With MACE-MPA-0 (machine-learned potential), we obtain for cadmium substituting for indium (site 2 of 2) in In2GaP3 in P3m1, no. 156 (1/8 substitution) a substitutional energy of 0.33 eV.

With WC, we obtain for a boron substitutional in cubic diamond (carbon) (1/32 substitution) (remark: doubtful: it includes the strain energy of another functional's geometry) a substitutional energy of 1.14 eV.

With PBE+D3, we obtain for gallium substituting for gold (site 1 of 3) in Au5CuSn6 in C2/m, no. 12 (1/15 substitution) (remark: doubtful: it includes the strain energy of another functional's geometry) a substitutional energy of 0.17 eV.

With r²SCAN, we obtain for Co substituting for Ru in Ru in Fm-3m (1 in 27) a substitutional energy of 0.58 eV.

Calculations on selenium substituting for antimony (next to 1 Ga and 3 In) in InGaSb2 in Cm, no. 8 (+2% biaxial strain in the (11-20) plane (cubic {110}), 1 in 18 substituted) with PBE+D4 (remark: doubtful: it includes the strain energy of another functional's geometry) yield a substitutional energy of -0.41 eV.

Calculations on phosphorus substituting for nitrogen (site 3 of 4) in Hf8N5 in P-4m2, no. 115 (1/10 substitution) with r2SCAN+rVV10 (remark: doubtful: it includes the strain energy of another functional's geometry) yield a substitutional energy of 3.29 eV.

With GGA-PBEsol, we obtain for Al substituting for Cd (site 1 of 3) in BeCd3Zn2S6 in P3m1 (1 in 9) a substitutional energy of -0.03 eV.

With r²SCAN, we obtain for indium substituting for gallium (next to 3 As and 1 P) in GaAlPAs in P3m1, no. 156 (1/8 substitution) a substitutional energy of 0.49 eV.

Calculations on tellurium substituting for bromine in a sheet of Ca2CuO2Br2 (1/8 substitution) with GGA-PBEsol yield a substitutional energy of 2.83 eV.

Calculations on bismuth substituting for antimony in schafarzikite-type NiSb2O4 (1/8 substitution) with GGA-PBEsol (remark: not the ground state) yield a substitutional energy of 0.42 eV.

With PET-OMat-S (machine-learned potential), we obtain for Fe substituting for Ga (next to 2 As and 2 P) in Ga2Al2As3P in Pm (1 in 8) a substitutional energy of 1.73 eV.

Calculations on zirconium substituting for titanium in TiSi (titanium monosilicide) in Cmmm, no. 65 (1/16 substitution) with GGA-PBE yield a substitutional energy of 0.13 eV.